Task: estimate the HSE result for LiLaScCd (F-43m, No. 216).
Answer: incompressibility 45 GPa

Q: What does PET-OMAD-S (machine-learned potential) give for AlVO4 (Cmcm, No. 63)?
A: The incompressibility is 110 GPa.

Q: What does PET-MAD-S 1.6 (machine-learned potential) give for RbK3I4Br2Cl2 (P1, No. 1)?
A: The incompressibility is 12 GPa.

Q: What does PET-OMat-S (machine-learned potential) give for Ti2TaIn (P4/mmm, No. 123)?
A: The incompressibility is 112 GPa.

Q: What does rVV10 give for Ga2SeS4 (C2/m, No. 12)?
A: The incompressibility is 24 GPa.

Task: estimate the GFN1-xTB (tight binding) result for B5N4P (I-4, No. 82).
Answer: incompressibility 309 GPa

Q: What does GGA-PBEsol give for Al3BP2As2 (Pmm2, No. 25)?
A: The incompressibility is 90 GPa.

Task: estimate the GGA-PBEsol result for Sc2ZrS4 (Cmmm, No. 65).
Answer: incompressibility 82 GPa

Task: estimate the GGA-PBEsol result for NiAu2Zn (I-4m2, No. 119).
Answer: incompressibility 172 GPa

Task: estimate the EAM (force field) result for Ta4W2Mo3 (P-3m1, No. 164).
Answer: incompressibility 232 GPa

Task: estimate the MACE-MPA-0 (machine-learned potential) result for Ba2ScBiO6 (Fm-3m, No. 225).
Answer: incompressibility 116 GPa

Q: What does r²SCAN give for Sc2IrAg (Fm-3m)?
A: The incompressibility is 132 GPa.

Q: What does HSE give for PbLa2SnO6 (R3)?
A: The incompressibility is 93 GPa.

Q: What does HSE give for CaLaAuZn (F-43m, No. 216)?
A: The incompressibility is 52 GPa.

Q: What does HSE give for RbLi2F3 (Immm)?
A: The incompressibility is 48 GPa.

Task: estimate the GGA-PBEsol result for W2TaAl (P4_2/mmc, No. 131).
Answer: incompressibility 242 GPa

Task: estimate the MACE-MPA-0 (machine-learned potential) result for Y2PtZn (P4/mmm).
Answer: incompressibility 79 GPa

Task: estimate the HSE result for FrCs3Cl4 (Cmmm, No. 65).
Answer: incompressibility 13 GPa

Q: What does SevenNet-l3i5 (machine-learned potential) give for InNiVBr6 (P312) (remark: not the ground state; doubtful: it relaxed to a cell whose proportions differ from the given one's by over 8%)?
A: The incompressibility is 17 GPa.

Task: estimate the MACE-MPA-0 (machine-learned potential) result for Ga2B4As3Bi3 (P3m1, No. 156).
Answer: incompressibility 82 GPa

Task: estimate the GGA-PBEsol result for HfZr2Pt3In3 (Amm2, No. 38).
Answer: incompressibility 156 GPa

Q: What does GGA-PBEsol give for TiAgAl2 (Fm-3m, No. 225)?
A: The incompressibility is 109 GPa.

Task: estimate the PET-OMat-S (machine-learned potential) result for Ta2V2WFe (P4mm, No. 99).
Answer: incompressibility 206 GPa

Task: estimate the GGA-PBEsol result for Na2TlInCl4 (P2/m, No. 10).
Answer: incompressibility 23 GPa